First-principles data

According to optB88-vdW//r2SCAN+rVV10, the reaction N-H* + HfCp2Cl2 → N-Hf(C5H5)2Cl* + HCl (HfCp2Cl2 = dichlorobis(cyclopentadienyl)hafnium) at a full inhibitor layer of acetic acid (bound by AcOH + NH2* → C2H3O2* + NH3; 4.3 per nm²), less one molecule per cell, on a-Si3N4 surface bearing 4.3 NH2 groups and 4.3 NH groups per nm² (supercell area of 1.16 nm²) (remark: not checked against measurements; its edge-sharing tetrahedra may be unusually reactive; one patch of a glass that a learned potential made; the slab has a lower form) has a transition-state energy (relative to the separated reactants) of 1.80 eV, an activation barrier (from the adsorbed state) of 3.05 eV, a shift of the transition-state energy by the inhibitor (inhibited less uninhibited surface, each at its best site) of 1.93 eV and a reaction energy (from the separated reactants to the separated products) of 0.74 eV.

At the harmonic transition-state theory on optB88-vdW//rev-vdW-DF2 level, scission of chemisorbed CHNH2 into adsorbed CNH2 and adsorbed H on CsCl-type RuSi(110) with Ru/Si termination (remark: the same calculation in rev-vdW-DF2 missed its lab check on barriers) shows a log10 of the forward rate constant in s⁻¹ (200 °C) of 6.8, a log10 of the forward rate constant in s⁻¹ (300 °C) of 7.6, a log10 of the forward rate constant in s⁻¹ (400 °C) of 8.3 and a log10 of the backward rate constant in s⁻¹ (300 °C, per site at unit coverages) of 8.9.

At the optB88-vdW//r2SCAN+rVV10 level, a full inhibitor layer of butanal (bound by butanal → C4H7O* + ½ H2) on clean (100) surface of TiN (in-plane cell area 1.78 nm², areal density of 5.6 molecules/nm²) (remark: r2SCAN+rVV10 missed its lab check on layers' densities and losses) shows a mean reaction energy per molecule of -1.36 eV and a reaction energy of putting back the most weakly held molecule of -1.04 eV.

According to r2SCAN+rVV10//rev-vdW-DF2, the reaction NH3* → NH2* + H* on Cu(111) (remark: not checked against measurements) has a reaction energy (each species adsorbed separately) of 0.36 eV.

According to r2SCAN+rVV10, one Kr atom in amorphous organosilicate dielectric (SiCOH) averaging 0.33 methyl groups per silicon atom (simulated as Si30C10O55H30) (at the bottleneck of one cell, in a ring of 12 Si and 12 O atoms, centered 1.58 Å from the nearest atom of the unperturbed glass, shortest contact Kr–H 2.65 Å) (remark: the glass is a bond-switching model) has a length of the hop over the barrier of 6.3 Å, a largest net move of an atom of the glass in the hop over the barrier of 2.0 Å, a barrier of that single hop from its shallower side (at coarser settings) of 0.56 eV and a barrier of that single hop from its deeper side (at coarser settings) of 0.80 eV.

According to HSE06 hybrid DFT, V_N near the interfaces of Si3N4 on polar-terminated GaN (3.9 Å inside GaN from its Ga-polar (0001) interface with Si3N4 (interface 1), bonded to 4 Ga) (remark: one site in one model; a metastable level; this method missed its lab check) has a transition level above valence band of GaN (+3/+2) of 0.51 eV, a transition level below conduction band of GaN (+3/+2) of 2.70 eV, a transition level above valence band of amorphous Si3N4 (+3/+2) of -0.04 eV, a transition level below conduction band of amorphous Si3N4 (+3/+2) of 4.49 eV, a transition level above valence band of GaN (+2/+1) of 0.42 eV and a transition level below conduction band of GaN (+2/+1) of 2.79 eV.

At the HSE06-D3(BJ)//r2SCAN+rVV10 level, the etch step (*Si)(*SiF)2SiF + H(g) → (*SiF)2SiHF + *Si• (H• breaking the Si-Si back bond) on F-Si(110) surface with each top Si atom singly terminated (in-plane cell area of 1.25 nm²) (remark: its k-points omit Γ, so the gap may be too wide) shows a calculated gap of the thin slab with its surface states (before the step) of 2.43 eV, a highest occupied level of the slab (before the step, relative to vacuum) of -7.38 eV, a lowest unoccupied level of the slab (before the step, relative to vacuum) of -4.95 eV and a calculated gap of the thin slab with its surface states (with the products adsorbed) of 1.48 eV.

At the scalar-relativistic LDA level, an isolated pair of neutral Se and Hf atoms (lowest electronic state found, classical scattering by the repulsive part of the potential, by centre-of-mass energy) (remark: not checked against measurements) shows a momentum-transfer cross section (at 100 eV) of 4.71 Å², a momentum-transfer cross section (at 300 eV) of 3.02 Å², a momentum-transfer cross section (at 1000 eV) of 1.70 Å² and a momentum-transfer cross section (at 3000 eV) of 0.953 Å².

At the r2SCAN+rVV10 level, the band of the rock of CH3 bonded to Si (mixed with the antisymmetric Si-C stretch of CH3 bonded to Si; the 2nd highest in wavenumber of 3 such; 2 modes per cell) at the reacting site after the step O-H* + SiMe3(OEt) → O-SiMe3* + EtOH on amorphous SiO2 slab bearing 4.1 OH per square nanometer of surface (simulation cell of 1.5 nm²) (remark: such values missed their lab check in r2SCAN+rVV10; one small patch, and a learned potential made the glass; the product may have lower forms) shows a harmonic wavenumber of the band's lowest mode of 764 cm-1 and a harmonic wavenumber of the band's highest mode of 771 cm-1.

At the RPBE//rev-vdW-DF2 level, the reaction SiH3N(CH3)2* → SiH2N(CH3)2* + H* on Co/Si-terminated CoSi(100) precovered with 1.3 iPr-amd per nm² (1.56 nm² cell, iPr-amd: N,N'-diisopropylacetamidinate) (remark: it may split as it lands; the reactant is unbound in this method, so this means little) shows an activation barrier from the adsorbed reactant of 0.07 eV.

At the r2SCAN meta-GGA level, the (22-41) twin boundary in WC-type MoP (remark: not checked against measurements) shows a work of separation to the crystal's plain, relaxed faces of 3.16 J/m² and a work of cleaving the perfect crystal on the boundary's planes of 5.04 J/m².

According to harmonic transition-state theory on r2SCAN+rVV10//rev-vdW-DF2, O2* → 2 O* on acac-precovered Ir(111) (1.9 acac/nm²) (1.61 nm² cell, acac: acetylacetonate) (remark: the same calculation in rev-vdW-DF2 missed its lab check on clean surfaces' barriers; the barrier may be too high, as the path starts above the reactants' lowest state; any barrier to entering the layer is left out) has a log10 of the reaction probability per collision from the gas (300 °C, if the layer doesn't block it) of 0.0.